baddeleyite-type hafnium dioxide, Ti_{i}, in its lowest form at each charge by r2SCAN (remark: not checked against measurements) -> transition level ε(+4/+3) measured from the VBM 1.63 eV, pressure coefficient of ε(+4/+3) − EV -26 meV/GPa, pressure coefficient of the energy separation from the (+4/+3) level up to the CBM 31 meV/GPa
wurtzite GaN (P63mc), As on N's site next to interstitial H, in its lowest form at each charge by DD-r2SCAN (remark: not checked against measurements) -> transition level ε(+1/-1) measured from the VBM 2.87 eV, pressure coefficient of ε(+1/-1) − EV -3 meV/GPa, pressure coefficient of the energy separation from the (+1/-1) level up to the CBM 41 meV/GPa
3C-carborundum (F-43m), H_{C} by DD-RSH-CAM -> transition level ε(+3/+1) measured from the VBM 1.03 eV, transition level ε(+3/+1) measured down from the CBM 1.41 eV, transition level ε(+1/0) measured from the VBM 2.19 eV, transition level ε(+1/0) measured down from the CBM 0.25 eV
baddeleyite (zirconium oxide), Si_{O}, on the 4e site with 3 Zr + 1 O neighbours at a mean 2.21 Å by r2SCAN with HSE06 band edges (remark: the host's gap may be too narrow) -> transition level ε(+2/0) measured from the VBM 4.18 eV, transition level ε(+2/0) measured down from the CBM 1.03 eV
Ta substitutional at the Mo site of freestanding single-layer 2H-MoS2 by rev-vdW-DF2 (remark: such values missed their lab check) -> transition level ε(+1/0) measured from the VBM -0.27 eV, transition level ε(+1/0) measured down from the CBM 2.00 eV, vacuum-referenced (+1/0) charge transition level -6.43 eV, transition level ε(0/-1) measured from the VBM 0.50 eV, transition level ε(0/-1) measured down from the CBM 1.23 eV, vacuum-referenced (0/-1) charge transition level -5.66 eV
rutile SnO2 (P42/mnm), Se on O's site by G0W0 from r2SCAN + r2SCAN relaxation energies (remark: an unsure finite-size correction; the host's gap may be too narrow; not converged with the cell's size; not checked against measurements) -> transition level ε(+6/+4) measured from the VBM 0.63 eV
Si (elemental silicon), S_{Si}-H_{i} complex, net spin 0 μB at charge +1 and 1 μB at charge 0 by HISS (remark: depends on the cell's size; this method missed its lab check) -> transition level ε(+1/0) measured from the VBM 1.39 eV, transition level ε(+1/0) measured down from the CBM 0.03 eV
rhombohedral aluminum trifluoride, O_{i} by DD-RSH-CAM (remark: a lower state may be missing; the carriers may be the host's own; a charge may not be stable; the host's gap may be too wide; this method missed its lab check) -> transition level ε(+2/+1) measured from the VBM 2.19 eV, transition level ε(+2/+1) measured down from the CBM 13.32 eV
α-quartz silicon(IV) oxide (P3221), B_{O} by DD-RSH-CAM (remark: the host's gap may be too wide) -> transition level ε(0/-1) measured from the VBM 7.50 eV, transition level ε(0/-1) measured down from the CBM 3.42 eV, transition level ε(-1/-2) measured from the VBM 8.68 eV, transition level ε(-1/-2) measured down from the CBM 2.25 eV, transition level ε(-2/-3) measured from the VBM 10.15 eV, transition level ε(-2/-3) measured down from the CBM 0.77 eV
AlN (aluminium nitride), C_{i}, net spin 0 μB at charge +2 and 1 μB at charge +1, in a metastable form at charge +2 by HISS (remark: this method missed its lab check) -> transition level ε(+2/+1) measured from the VBM 2.53 eV, transition level ε(+2/+1) measured down from the CBM 4.09 eV
alpha-Al2O3 (R-3c), As on Al's site by G0W0 from r2SCAN + r2SCAN relaxation energies (remark: the host's gap may be too narrow; not converged with the cell's size; not checked against measurements) -> transition level ε(+2/0) measured from the VBM 4.39 eV, transition level ε(0/-1) measured from the VBM 6.91 eV, transition level ε(-1/-2) measured from the VBM 7.26 eV
wurtzite cadmium(II) selenide (P63mc), W_{i} by r2SCAN+rVV10 with HSE06 band edges (remark: a lower state may be missing; spin-orbit coupling matters here, and is left out; less sure for a partly filled d or f shell; an unsure finite-size correction) -> transition level ε(+3/+2) measured from the VBM 1.18 eV, transition level ε(+3/+2) measured down from the CBM 0.40 eV
N_O defect in a-In-Zn-O (In/Zn = 1/2), at an O site originally bonded to Zn at 2.00 Å, In at 2.08 Å, Zn at 2.09 Å, In at 2.09 Å by r2SCAN (remark: a learned potential made the glass; not checked against measurements, and a related check on crystals missed; one site in one model; may include the glass's own relaxation) -> transition level ε(+1/-1) measured from the VBM 0.81 eV
alpha-Si3N4 (P31c), S on N's site, on the 6c site with 3 Si neighbours at a mean 1.73 Å by G0W0 from r2SCAN + r2SCAN relaxation energies (remark: a charge may not be stable; the host's gap may be too narrow; not converged with the cell's size; not checked against measurements) -> transition level ε(-1/-2) measured from the VBM 5.79 eV
ordered Ge0.25Si0.75 (P-4m2), Mn_{Ge}, an ordered alloy by HSE06 (remark: less sure for a partly filled d or f shell; a charge may not be stable; this method missed its lab check) -> transition level ε(+1/0) measured from the VBM 0.06 eV, transition level ε(+1/0) measured down from the CBM 0.87 eV
Zr substitutional at the Mo site of freestanding single-layer 2H-MoSe2 by dielectric-dependent range-separated hybrid r2SCAN (remark: such values missed their lab check) -> transition level ε(-1/-2) measured from the VBM 1.80 eV, transition level ε(-1/-2) measured down from the CBM 0.63 eV, vacuum-referenced (-1/-2) charge transition level -4.18 eV
CdI2-type hafnium(IV) sulfide, Y_{Hf} by DD-RSH-CAM + a hydrogenic model with r2SCAN's band mass (remark: this method missed its lab check) -> transition level ε(0/-1) measured from the VBM 0.03 eV, transition level ε(0/-1) measured down from the CBM 2.02 eV
Zn2SnO4 (dizinc stannate) (P4122), Er_{Zn}, on the 4c site with 4 O neighbours at a mean 1.99 Å by DD-RSH-CAM + a hydrogenic model with r2SCAN's band mass (remark: the host's gap may be too wide; this method missed its lab check; 4f levels left out) -> transition level ε(+1/0) measured from the VBM 4.75 eV, transition level ε(+1/0) measured down from the CBM 0.03 eV
rutile germanium oxide, W_{Ge}, in its lowest form at each charge by DD-r2SCAN (remark: not checked against measurements) -> transition level ε(+1/0) measured from the VBM 3.89 eV, pressure coefficient of ε(+1/0) − EV 9 meV/GPa, pressure coefficient of the energy separation from the (+1/0) level up to the CBM 43 meV/GPa
V_Mo point defect in a suspended 2H-MoTe2 monolayer by rev-vdW-DF2 (remark: such values missed their lab check) -> transition level ε(-1/-2) measured from the VBM 1.50 eV, transition level ε(-1/-2) measured down from the CBM -0.39 eV, vacuum-referenced (-1/-2) charge transition level -3.58 eV
B-tantalum(V) oxide, Be_{Ta} by DD-RSH-CAM -> transition level ε(+3/+2) measured from the VBM 1.74 eV, transition level ε(+3/+2) measured down from the CBM 3.91 eV, transition level ε(+2/0) measured from the VBM 1.96 eV, transition level ε(+2/0) measured down from the CBM 3.69 eV
O interstitial in amorphous In-Ga-Zn-O (In:Ga:Zn = 3:1:1), at a site where it rests at charge 0 as a peroxide ion, with O bonded to In at 2.26 Å, In at 2.29 Å, In at 2.31 Å, and O bonded to In at 2.27 Å, In at 2.28 Å by HSE06 (remark: a learned potential made the glass; not checked against measurements, and a related check on crystals missed; one site in one model) -> transition level ε(0/-2) measured from the VBM 1.82 eV
ordered Hf0.5Zr0.5O2 (P21), Si_{i}, an ordered alloy by G0W0 from r2SCAN + r2SCAN relaxation energies (remark: a lower state may be missing; the host's gap may be too narrow; the guest may have taken a host atom's site; not converged with the cell's size; not checked against measurements) -> transition level ε(-2/-4) measured from the VBM 5.17 eV
Ru substitutional at the Se site of freestanding single-layer 2H-WSe2 by HSE06 (remark: such values missed their lab check) -> transition level ε(+1/0) measured from the VBM 0.23 eV, transition level ε(+1/0) measured down from the CBM 1.85 eV, vacuum-referenced (+1/0) charge transition level -5.25 eV, transition level ε(0/-1) measured from the VBM 1.85 eV, transition level ε(0/-1) measured down from the CBM 0.23 eV, vacuum-referenced (0/-1) charge transition level -3.62 eV